DFT results

Task: estimate the r²SCAN result for orthorhombic IrMoO5 in Amm2.
Answer: density of states N(E) averaged over approximately EF ± 0.2 eV 0.244 states/eV per atom

Q: What does GGA-PBEsol give for tetragonal AlCuMnZn in P4mm (under +3.38% shear between [100] and [001])?
A: The density of states N(E) averaged over approximately EF ± 0.4 eV is 0.458 states/eV per atom, the spin polarization ratio near the Fermi energy is -21.16 % and the largest single-site spin moment (m_max) is 2.734 μB.

Q: What does PET-OMat-S (machine-learned potential) give for rhombohedral C9Ge2Sn3 in R3m?
A: The ΔEf is 1.0 eV per atom.

Q: What does rev-vdW-DF2 give for tetragonal CrO6Te in P4mm (P = 5 GPa) (remark: doubtful)?
A: The density of states N(E) averaged over approximately EF ± 0.2 eV is 0.119 states/eV per atom.

Q: What does SCAN give for trigonal Ge4S3Se4Te in P3m1?
A: The density of states N(E) averaged over approximately EF ± 0.4 eV is 0.242 states/eV per atom.

Q: What does MACE-MPA-0+D3(BJ) (machine-learned potential) give for tetragonal AsB2N in P-4m2 (+0.5% (110) biaxial strain) (remark: doubtful: it relaxed to a cell whose proportions differ from the given one's by over 8%)?
A: The lowest ω_opt(Γ) (< 0 if imaginary) is 308.8 cm-1.

Task: estimate the LDA result for trigonal Ge2InSbSe5 in P3m1.
Answer: ΔEf -0.3 eV per atom

Q: What does PET-OMat-S (machine-learned potential) give for MnPtSb in F-43m?
A: The lowest ω_opt(Γ) (< 0 if imaginary) is 161.0 cm-1.

Q: What does PET-MAD-S 1.6 (machine-learned potential) give for trigonal N3Nb2V in P-3m1 (P = 1.5 GPa)?
A: The V/N is 10 Å³ per atom.

Task: estimate the rev-vdW-DF2 result for a 2D sheet of SSnTe (lattice parameters set to MoSTe values).
Answer: density of states N(E) averaged over approximately EF ± 0.2 eV 0.735 states/eV per atom

Task: estimate the PBE+D3(BJ) result for monoclinic Bi2Sb2Se3Te3 in Pm (under +3% shear between [100] and [010]).
Answer: computed bandgap energy 0.2 eV

Q: What does GGA-PBEsol give for hexagonal As2Mg4S in P-6m2?
A: The V/N is 26 Å³ per atom.